Simulation summary

Within DD-r²SCAN, the F–H complex (F(O)–H(i)) in α-quartz silicon(IV) oxide (spin magnetic moments of 0 and 1 μB in charge states +2 and +1, respectively, metastable in charge state +1) (remark: one charge is never the lowest (negative U); the pair isn't bound at some charges) is found to have a transition level above valence band (+2/+1) of 6.47 eV and a transition level below conduction band (+2/+1) of 4.11 eV.